First-principles data

Within r2SCAN+rVV10, the reaction C2H5O* + H2 → EtOH + H* at a full inhibitor layer of ethanol (bound by EtOH + OH* → C2H5O* + H2O; 3.4 per nm²) on amorphous SiO2 with 4.1 OH per nm² (1.45 nm² cell) (remark: one patch of a glass that a learned potential made; the saddle covers only part of the step; the slab has a lower form) is found to have a Bader partial charge on the reacting Si atom in the transition-state structure of 3.30 e and a Bader partial charge on the reacting O atom in the transition-state structure of -1.30 e.
Within CCSD(T)//PBE0-D3(BJ), the gas-phase reaction cyclo[CH(CH2CH3)CH2CH2CH2CH2] → cyclo[C(CH2CH3)CH2CH2CH2CH] + H2 (remark: not checked against measurements) is found to have a Δ$_r$H(298 K) of 104.3 kJ mol⁻¹.
interstitial H$_2$ in amorphous Ga-Zn-O (Ga:Zn = 1:5) (Fermi level at the CBM, referenced to gas-phase H$_2$) was studied in DD-PBE0 (remark: a learned potential made the glass; not checked against measurements), where its standard deviation of the formation energy of intact H$_2$ over void-adjacent sites in charge state 0 equals 0.09 eV.
Within r2SCAN meta-GGA, glide on (111) with slip vector 1/6[11-2] in cubic Pt [Fm-3m, no. 225] (ε$_{xx}$ = ε$_{yy}$ = +2%, with x and y in the plane) is found to have a magnitude of the slip vector of 1.641 Å.